| Formula | Space group | Case | Functional | Migration barrier E_m for 3D Cl diffusion by the vacancy mechanism [eV] |
|---|---|---|---|---|
| α-cesium chloride | - | ion: Cl, by: vacancy, directions: 3 | r2SCAN+rVV10 (on a learned potential's structures, which DFT didn't relax again where its forces were small, with any size correction from that potential's own relaxations) | 0.54 |
| tetragonal Cd2SCl2 | I-42d, tetragonal | ion: Cl, by: vacancy, directions: 3 | r2SCAN (on a learned potential's structures, which DFT didn't relax again where its forces were small, with any size correction from that potential's own relaxations) | 0.42 |